Computed values

compound & case & method & lowest zone-center optical phonon frequency (negative if imaginary) [cm^-1] \\
\hline
K2NiF4-type Ca$_{2}$SiO$_{4}$ & (100)-plane biaxial strain: +2% & rigid-ion Morse (force field) & 178.4 \\